Calculated properties

r²SCAN+rVV10 run on NF3/Ni(111), clean surface, molecular adsorbate, areal density 1.20 nm⁻² (remark: this method missed its lab check; at best metastable, as a reacted form is lower in r2SCAN+rVV10) finished: adsorption energy, defined as E(adsorbate/surface) − E(surface) − E(free adsorbate) = -0.43 eV
HSE06-D3(BJ)//r²SCAN+rVV10 run on α-phase Al2O3(0001) surface after hydroxylation, with an areal density of bridging OH of 15.3 nm⁻², reaction W(CO)6 → W(CO)5* + CO (neutral ligand's displacement), A = 1.37 nm² per surface cell (remark: not checked against measurements; a lower path may exist) finished: activation energy from the adsorbed state = 1.58 eV, saddle-point energy relative to the separated reactants = 1.01 eV, activation energy of the reverse reaction starting from the adsorbed products = 0.84 eV, max(Ej − Ei) over all states i and later states j of the reaction path, including the desorbed state = 1.58 eV
r²SCAN+rVV10//rev-vdW-DF2 run on Mo((CH3)3CN)2(N(CH3)2)2 adsorbed on Mo(321) precovered with 5.4 Si per nm², in-plane cell area 1.67 nm² (remark: the same calculation in rev-vdW-DF2 missed its lab check on clean surfaces; an adsorbed state may be short-lived; the clean surface was searched harder than the layer) finished: change in adsorbate binding energy from the clean surface (positive = weakened, negative = strengthened) = 1.96 eV
r²SCAN with a full core hole run on non-crystalline In–Ga–Zn oxide with [In]:[Ga]:[Zn] = 2:3:1, O atom (of a hydroxyl; neighbours Ga at 1.91 Å (which has 4 O), Ga at 1.98 Å (5 O), In at 2.50 Å (6 O); H at 0.983 Å; 0.98 Å from the defect) at interstitial H (charge +1; as a hydroxyl; nearest metals Ga at 2.4 Å, Ga at 2.5 Å, Ga at 2.8 Å, Ga at 2.8 Å and In at 3.2 Å), broadened by 1 eV, energy scale aligned to the experimental peak of ZnO (remark: not checked against measurements; a learned potential made the glass) finished: oxygen K-edge photoabsorption cross section at peak 1 of 2 = 1.32 Mb, σ_peak (O K-edge, 2nd of 2 peaks) = 1.36 Mb
r²SCAN on r²SCAN+rVV10 geometries run on amorphous As2Se3, one triplet O2 molecule (remark: not checked against measurements; a learned potential made the glass; the search can miss sites where the gas takes an electron or reacts; in some cells a lower path may be missing, or the top is approximate, as no saddle converged, or what the saddle joins is unconfirmed, or the barrier is only a lower bound for its path, or one of the path's saddles is unconfirmed, so the barrier may be too low) finished: median Ea for permeation (highest transition state on the easiest route through the glass vs. the free gas, n = 5 cells) = 0.92 eV, 5-cell median of the bottleneck energy on the easiest diffusion path through the glass, relative to the most stable site = 0.87 eV
PBEsol run on GaP, Va_Ga-Zn_Ga complex, most stable configuration on the diffusion path (remark: the pair may not be bound; a rival form or path lies close; not checked against measurements) finished: Ω_rel for q = -4 with EF at the valence-band maximum = -16.2 Å³, relaxation volume in charge state -4 with the Fermi level at the conduction band minimum = -2.6 Å³
r²SCAN+rVV10 run on bare (111)B face of InAs reconstructed with 2×2 periodicity, neutral Si atom on In's site, A = 1.92 nm² per surface cell finished: average silicon–host bond length (silicon in the second atomic layer) = 2.38 Å, mean Si-host bond length, fourth atomic layer = 2.41 Å, average Si–host bond length for Si in the sixth atomic layer = 2.40 Å
HSE06 run on anatase TiO2 in I4_1/amd, Ca diffusing interstitially, path: the lowest for long-range travel, charge +2 (remark: a rival form or path lies close; not checked against measurements) finished: ΔVm (> 0 if the migration barrier rises under compression) = 3.7 Å³, rate of change of the diffusion barrier with equibiaxial tensile strain in the (001) plane = -21 meV/%, lowest (signed) strain coefficient of the migration energy among orientations, under uniaxial tension along [100] = -185 meV/%, maximum strain derivative of the migration barrier over orientations, uniaxial stress along [100] (tensile strain positive) = 168 meV/%
r2SCAN run on heavily phosphorus-doped SnO2 (P42/mnm) with 2.08% tin-site substitution (5.7×10²⁰ cm⁻³), periodic dopants in charge state q = 0, undoped lattice parameters from r2SCAN, w/o SOC (remark: not checked against measurements) finished: EF − EC (rigid-band approximation, undoped host at the same electron concentration) = 0.899 eV, g(EF) of the undoped host in the rigid-band model at equal electron concentration = 1.2e+21 per eV per cm³
LDA on r²SCAN+rVV10 geometries run on Si in place of Hf at the 180° domain wall on (010) in polar orthorhombic (Pca21) HfO2, with the tetragonal pattern kept and the polar layers in register, at -2% biaxial strain across the polar axis, charge 0, defect at (0, 0, 0) of the non-polar parent's cell, one defect per 52 Å² of wall, wall moving with oxygen staying in its cation tetrahedron (remark: not checked against measurements; the wall slides freely from some places; a well on the path isn't counted) finished: overall migration barrier of the domain wall past the defect in the easier direction = 0.785 eV, overall energy barrier for the domain wall to pass the defect, harder direction = 0.787 eV
harmonic transition-state theory on RPBE//rev-vdW-DF2 run on reaction Ru(EtCp)2* → Ru(cyclo[C(CHCH3)CHCHCHCH])(EtCp)* + H* on Ru(0001) precovered with 3.8 CO per nm², in-plane cell area 1.59 nm² (remark: may be too fast, as any rise to the separated fragments isn't counted; the reactant is unbound in this method, so this means little) finished: log10(k1/s⁻¹), forward step, T = 200 °C = 5.7, log10(k1/s⁻¹), forward step, T = 300 °C = 7.0, log10(k1/s⁻¹), forward step, T = 400 °C = 7.9
HSE06 (relaxed in HSE06) run on F on O's site in amorphous InGaZnO4 of low density (5.24 g/cm³), at an O site originally bonded to Ga at 1.83 Å, Zn at 1.98 Å, In at 2.05 Å (remark: a learned potential made the glass; not checked against measurements; one site in one model) finished: Fermi level, counted upwards from the conduction band minimum, at which the ion takes two electrons and parts into a neutral O vacancy and a distant ion (charge +1) = 0.16 eV
r²SCAN-D4//ωB97X-D3(BJ) run on gas-phase reaction of Sc(N(CH3)2)3 with atomic hydrogen to form Sc(CH3NCH2)(N(CH3)2)2 and H2 (remark: the same calculation in ωB97M-V missed its lab check on transition metals' reaction enthalpies) finished: heat of reaction ΔH at 298 K = -105.5 kJ/mol
r2SCAN run on GaAs, N_i, charge +1, Cs symmetry, local vibrational mode: the highest of 3, mainly a stretch of Ga-N (remark: the structure may be metastable in r2SCAN) finished: mode kinetic energy fraction on the defect N = 0.89, fraction of the mode's kinetic energy on a Ga atom 1.86 Å from the defect's N atom = 0.10, angle between ⟨100⟩ and the displacement of the defect N atom = 1 °
optB88-vdW//rev-vdW-DF2 run on CH3C(CH3)CH3 adsorbed on Al-terminated NiAl(100) (remark: the same calculation in rev-vdW-DF2 missed its lab check) finished: E_form using CH4 gas and H2 gas as references = 1.53 eV
LDA run on bilayer of H-WSeTe (Te-W-Se from the bottom) on H-WSeTe (Se-W-Te from the bottom) in AbA CbC stacking, stacking order: bottom → top, anions: uppercase (remark: not checked against measurements) finished: E_VBM − E_vac (top side) = -5.567 eV, CBM energy referenced to the top-surface vacuum level = -4.247 eV
PBEsol on r²SCAN+rVV10 geometries run on perovskite cell of 8 BaZrO3 units with co-substitution of 1 Zr by Nb and 1 O by N, lowest-energy configuration found, zero stress, space group P4, pseudocubic axes with a ≤ b ≤ c (remark: not checked against measurements) finished: a-axis Born effective charge averaged over the Nb atoms = 6.49 e, average Nb Born charge Z* parallel to b = 6.49 e, mean cc component of the Born effective charge tensor of Nb = 6.55 e, a-axis Born effective charge averaged over the O atoms = -3.04 e, average O Born charge Z* parallel to b = -3.04 e, mean cc component of the Born effective charge tensor of O = -2.88 e
r2SCAN run on diffusion of the O interstitial or interstitialcy along the (0001) twin boundary in WC-type TaN (remark: not checked against measurements) finished: activation energy for migration along [11-20] = 4.50 eV, activation energy for migration along [-1100] = 4.50 eV, minimum migration barrier over directions, relative to the bulk value = 0.24 eV, migration barrier in the easiest direction minus the bulk's, plus the segregation energy = 0.36 eV
HSE06 run on near-interface Ge vacancy in SiO2/Si0.5Ge0.5(001) (Si0.5Ge0.5 pseudomorphic to Si), 3.3 Å into Si0.5Ge0.5 from interface no. 2, site having 2 Ge and 2 Si atoms as bonding partners (remark: one site in one model; a nearby site is lower; a lower state of another sort isn't counted; includes a wider rearrangement of the stack; its rebonding leaves an atom further out short of a bond; not converged with the cell's size; this method missed its lab check) finished: U_eff = E(q+1) + E(q−1) − 2E(q) at q = -1 = 1.12 eV
r2SCAN run on tellurium at the Σ3 (111)[1-10] symmetric tilt grain boundary in fcc copper, Γ = 1/0.66 atoms/nm² (remark: not checked against measurements) finished: free-surface segregation energy, ΔE_seg^FS, relative to substitutional solute in bulk Cu, with the solute where cleavage leaves it (negative = segregation favored) = -2.68 eV
r2SCAN run on hafnon (HfSiO4), Pd_i (remark: the spin is unsure; a lower state may be missing) finished: local magnetic moment on the Pd atom in charge state +3, within its PAW sphere = 0.57 μB, local magnetic moment on the Pd atom in charge state +1, within its PAW sphere = 0.69 μB
HSE06 on r²SCAN geometries run on amorphous In-Ga-Zn oxide (In:Ga:Zn = 5:1:3), O atom (bonded to 2 In and 2 Zn; 3.28 Å from the defect) at an O vacancy (charge +2; the missing O was bonded to 2 In and 1 Ga; nearest metals In at 1.4 Å, In at 2.5 Å, Zn at 2.9 Å, Ga at 3.0 Å and Zn at 3.3 Å) (remark: such values missed their lab check; a learned potential made the glass; includes a lasting rearrangement of the glass) finished: C_Q(¹⁷O) = -2.42 MHz
HSE06 run on substitutional Si on an Al site near the amorphous Al2O3/amorphous SiO2 interface, site in the amorphous Al2O3 film, 1.7 Å off interface 2, CN = 4 (O) (remark: one site in one model; includes a wider rearrangement of the stack; not converged with the cell's size; an unsure charge correction; this method missed its lab check) finished: Et − Ev (+1/-1), a-Al2O3 = 4.41 eV, conduction band minimum of amorphous Al2O3 minus the (+1/-1) charge transition level = 1.02 eV, Et − Ev (+1/-1), a-SiO2 = 4.90 eV, conduction band minimum of amorphous SiO2 minus the (+1/-1) charge transition level = 2.57 eV
ωB97M-V/SMD//B3LYP-D4 run on aqueous GeH(SiH3)(OH)-SiH3 + NH2O⁻ reaction (Ge–Si cleavage, SiGe cluster model), direct reaction in 1 M etchant without forming an adduct, 3 extra explicit solvent waters (remark: this method missed its lab check; no saddle was found, so a constrained structure stands in for it) finished: free energy ΔG at 25 °C of the first activated complex, in which Ge-O forms as Ge-Si breaks, taking the separated reactants as zero = 81.6 kJ/mol